Simulation summary

tetragonal Hg4MnTe5 in I-4
functional: r²SCAN+rVV10
electron effective mass for density of states calculations: 0.040 m_0
300 K effective density of conduction-band states NC: 2e+17 cm^-3
spacing of the two lowest conduction bands in the spin channel of the CBM: 1.18 eV
valence-band hole effective mass: 0.75 m_0
valence-band density-of-states effective mass: 1.8 m_0
effective density of states at the valence band edge at room temperature: 6.2e+19 cm^-3

La2I5 in P21/m
functional: r²SCAN+rVV10
in-plane conduction-band effective mass: 1.6 m_0
electron effective mass for density of states calculations: 1.9 m_0
300 K effective density of conduction-band states NC: 6.7e+19 cm^-3
spacing of the two lowest conduction bands in the spin channel of the CBM: 0.01 eV
valence-band hole effective mass: 8.9 m_0
in-plane hole effective mass: 6.1 m_0

tetragonal dicalcium manganate in I4/mmm
functional: r²SCAN+U shifted to the HSE06 gap
long-wavelength refractive index: 2.19
ε∞: 4.81
refractive index n (λ = 589 nm): 2.31
optical anisotropy Δn in the long-wavelength limit: 0.027
birefringence Δn at 589 nm: 0.004
direct optical absorption onset E_onset at 1 μm⁻¹: 2.87 eV

monoclinic Ag2Zn2Al3 in C2/m
functional: r2SCAN meta-GGA
average Bader volume per Ag atom: 19.8 Å^3
average Bader volume per Zn atom: 15.9 Å^3
average Bader volume per Al atom: 14.2 Å^3

orthorhombic Ni2GeP in Pbcm
functional: r2SCAN meta-GGA
E_form: -0.36 eV per atom

monoclinic LaAs2P3 in P2_1/m
functional: r2SCAN meta-GGA
4p orbital population per As atom (occupied states): 3.5
centre of gravity of the occupied As 4p states with respect to the Fermi energy: -3.45 eV
3p orbital population per P atom (occupied states): 3.4
centre of gravity of the occupied P 3p states with respect to the Fermi energy: -4.77 eV

tetragonal Tl3InAt4 in I4/mmm
functional: r²SCAN+rVV10
ab-plane hole mass: 0.25 m_0
hole effective mass along the c axis: 0.37 m_0

tetragonal AgAu14Sn in P4/mmm
functional: r2SCAN meta-GGA
Re εr at 633 nm wavelength: -12
ε″(633 nm): 6.5